Calculated properties

1. transition state of the gas-phase silylation Cu(iPr-amd) + Si2Cl6 → Cu(SiCl3) + SiCl3N(C(CH3)(NCH(CH3)2))(CH(CH3)2), singlet path; iPr-amd: N,N'-diisopropylacetamidinate: ωB97X-D3(BJ) abs(ν_imag) 75 cm^-1, copper–chlorine interatomic distance for the additional bond joining the reactants 2.20 Å, Cu–Cl Mayer BO (additional inter-reactant bond) 0.65, net Hirshfeld charge on the first reactant moiety 0.39 e
2. a free-standing (201) film of 8 cation layers cut from antipolar orthorhombic (Pbca) ZrO2, indexed on a 10.1 × 5.3 × 5.1 Å cell, with 6 H2O taken up on each face per 75 Å² cell: r2SCAN+rVV10 (remark: not checked against measurements) Δd_1,2/d_bulk (cation layers counted from the surface, average of both surfaces) -7.2 %, Δd_2,3/d_bulk (cation layers counted from the surface, average of both surfaces) 3.1 %, Δd_3,4/d_bulk (cation layers counted from the surface, average of both surfaces) -0.6 %, Δd_4,5/d_bulk (cation layers counted from the surface, average of both surfaces) 0.8 %
3. Na_i in amorphous WSi2, relaxed from the largest voids, mean over sites: r2SCAN (remark: a learned potential made the glass) Bader charge of Na at the saddle point of the lowest-barrier hop 0.77 e, V_Bader(Na) at the lowest-barrier saddle point 7.2 Å^3, local magnetic moment of Na at the transition state of the lowest-barrier jump 0 μ_B, nearest-neighbor distance of Na at the saddle point of the lowest-barrier hop 2.53 Å
4. rutile SnO2 [P42/mnm], N on O's site next to a vacancy of O, charge +1, Cs but nearly C2v symmetry, local vibrational mode: the only one: HSE06 at r2SCAN's lattice (remark: its lab check passed, but had no case like this) mode frequency (harmonic) 842 cm^-1
5. cubic gallium phosphide (GaP) [No. 216], interstitial Ni at the core of the 90° Shockley partial dislocation with P core atoms, Burgers vector 1/6⟨112⟩, line along ⟨110⟩, glide plane (111), core structure: glide set, with the double-period reconstruction, one defect per 15.4 Å of line: HSE06 on r2SCAN geometries (remark: the same calculation in r2SCAN missed its lab check in Si; includes the potential of a charged line, which depends on the cell) binding energy to the dislocation (positive = attractive) at a Fermi level 0.52 eV above the VBM 0.58 eV, binding energy to the dislocation (positive = attractive) at a Fermi level 1.48 eV above the VBM 1.84 eV
6. the reaction RhCl(CO)2* → Rh(CO)2* + Cl* on Rh(211) precovered with 7.5 NH per nm², 1.07 nm² cell: harmonic transition-state theory on rev-vdW-DF2 (remark: this method missed its lab check on clean surfaces' barriers; the layer rearranges into a higher form than its reference, and a lower one may exist; an adsorbed state may be short-lived; may be too fast, as any rise to the separated fragments isn't counted) log10 of the forward rate coefficient in s⁻¹ at 200 °C 12.5, log10 of the forward rate coefficient in s⁻¹ at 300 °C 12.5, log10 of the forward rate coefficient in s⁻¹ at 400 °C 12.5
7. Al2O3-covered, arsenic-terminated In0.5Ga0.5As(001), O atom (bonded to 3 Al at 1.72 to 1.93 Å; 4.1 Å from the defect's centre; 3.3 Å into the amorphous Al2O3 from the interface) at an O vacancy (charge 0; 2.8 Å into the amorphous Al2O3 from the interface) in a stack: PBEsol ΔSCF on HSE06 geometries (remark: atoms' shifts narrowly missed their lab check; one small model of the interface; the alloy is an ordered stand-in) O 1s BE shift vs. the same atom without the defect -0.25 eV, initial-state contribution to the O 1s core-level shift relative to the same atom without the defect -0.45 eV, ΔEB^final(O 1s), screening term only, vs. the same atom without the defect 0.20 eV
8. zinc-blende silicon carbide, Ag on the Si site (Ag_Si), 3C polytype, charge +1, spin 1, about C3v symmetry, nucleus: Si with 4 C at 1.88 to 1.89 Å, 1.88 Å from the atom with the most spin, mean of 3 alike: DD-PBE0 on HSE06 geometries Voronoi atomic spin population ρ 0.003 electrons